Calculated properties

bare Rh(111) surface, inhibitor layer of (dimethylamino)trimethylsilane (bound by SiMe3(NMe2) → SiC5H14N* + ½ H2), inhibitor coverage 1.0 nm⁻² (molecules), 0.99 nm² cell | r2SCAN+rVV10 | surface work function: 3.90 eV
bare cubic TaN(100), distorted, inhibitor layer of pyridine (bound by pyridine → C5H4N* + ½ H2), 1.54 nm² cell, 0.6 molecules per nm² | r2SCAN+rVV10 (remark: its electronic state is in doubt; r2SCAN+rVV10's magnetism here may be an artefact) | surface work function: 3.06 eV
bare Mo(110), inhibitor layer of benzenethiol (bound by PhSH → C6H5S* + ½ H2), 1.54 nm² cell, 0.7 molecules per nm² | r2SCAN+rVV10 | surface work function: 4.27 eV
clean TiN(100) surface, inhibitor layer of benzoic acid (bound by PhCOOH → C7H5O2* + ½ H2), inhibitor coverage 0.6 nm⁻² (molecules), 1.78 nm² cell | r2SCAN+rVV10 (remark: its electronic state is in doubt) | surface work function: 3.00 eV
bare Ru(0001) surface, inhibitor layer of benzenethiol (bound by PhSH → C6H5S* + ½ H2), inhibitor coverage 0.6 nm⁻² (molecules), 1.57 nm² cell | r2SCAN+rVV10 | surface work function: 4.55 eV
bare Co(0001) surface, inhibitor layer of trimethoxy(propyl)silane (bound by Si(nPr)(OMe)3 → SiC6H15O3* + ½ H2), inhibitor coverage 0.7 nm⁻² (molecules), 1.47 nm² cell | r2SCAN+rVV10 (remark: a molecule has in effect broken) | surface work function: 3.95 eV